First-principles data

Crystal & System & Functional & Remark & Result \\
\hline
polar orthorhombic (Pca21) ZrO2 with Ga on 6.25% of the cation sites and compensating vacancies on 1.56% of the O sites & (001) film at 0% biaxial strain, one quasi-random Zr30Ga2O63 cell, single domain, axis 1 the long one and 3 along the polarization as counted from fluorite & LDA & not checked against measurements & effective piezoelectric coefficient d$_{33}$,f of a clamped film along the film normal -3.50 pm/V \\
freestanding (001)-oriented tetragonal ZrO$_{2}$ (P42/nmc) thin film with a thickness of 2 cation layers & indices referred to a 3.6 × 3.6 × 5.2 Å cell, in-plane lattice parameters optimized, as-cut areas used, clean surfaces & r2SCAN+rVV10 & not checked against measurements & distance between cation planes 1 and 2, counting inward from the surface (average of top and bottom faces) 2.415 Å \\
H at an interstitial site in amorphous In-Zn oxide (In:Zn = 1:1 at. ratio) & number of atoms: 162, sample index: 4 & HSE06 & a learned potential made the glass; the activation energy is too high, to judge by measurements; corrected for the glass's own relaxation & long-range diffusion barrier relative to the most stable site, q = +1 1.49 eV \\
gas-phase ligand exchange SiH3N(CH3)2 + Al(C2H5)3 → SiH3CH2CH3 + Al(N(CH3)2)(C2H5)2 & - & PBE0-D3(BJ)//ωB97X-D3(BJ) & not checked against measurements & enthalpy change of the reaction at 298 K -52.8 kJ/mol \\